DFT results

rhombohedral Cu₃TeS₃Cl (R3m, rhombohedral); r2SCAN meta-GGA; centroid of the occupied S 3p PDOS (E_VBM = 0) -4.33 eV; chlorine 3p occupation number per atom 5.6; centroid of the occupied Cl 3p PDOS (E_VBM = 0) -3.87 eV
Cs2ThI2Br4 (I4/mmm); r²SCAN+rVV10; centroid of the occupied I 5p PDOS (E_VBM = 0) -0.87 eV; bromine 4p occupation number per atom 5.4; centroid of the occupied Br 4p PDOS (E_VBM = 0) -1.53 eV